DFT results

Q: What does RPBE on rescaled r2SCAN geometries give for decohesion at a (111) layer of sulfur atoms substituting for iridium in Ir [#225] (Γ_S = 3.91 nm⁻² (1 per 4 primitive 2D cells), cell charge q = 0, cleaved between atomic planes spaced by 2.22 Å) (remark: the same calculation in r2SCAN missed its lab check)?
A: The change in relaxed work of separation per S atom (bulk-to-surface segregation energy, negative if embrittling) is -2.36 eV and the relative change in relaxed work of separation with respect to the pure crystal is -34.8 %.